DFT results

Calculations on a freestanding sheet of Hf2Zr2Se3S5 with PET-OMAD-S+D3(BJ) (machine-learned potential) yield a ΔE_mix vs. isostructural 2D HfZrSe4 and 2D HfZrS4 of 0.232 meV atom⁻¹.